Simulation summary

| compound | space group | system | functional | result |
|---|---|---|---|---|
| cubic boron nitride | - | nearest-neighbor Mg<sub>B</sub>–V<sub>N</sub> pair, defect charge +1, electron spin 1/2, point symmetry close to C_3v | PBEsol on HSE06 geometries | total spin population on the B atoms 0.57 electrons; total spin population on the Mg atoms 0.14 electrons; total spin population on the N atoms 0.29 electrons |
| 4H-SiC | P63mc | B on Si's site next to Cl on C's site, 4H polytype, charge +1, spin 1/2, on the hexagonal site of C and the quasi-cubic site of Si, about C1 symmetry | r²SCAN on HSE06 geometries | total spin population on the B atoms 0.02 electrons; total spin population on the C atoms 0.27 electrons; total spin population on the Cl atoms 0.02 electrons; total spin population on the Si atoms 0.69 electrons |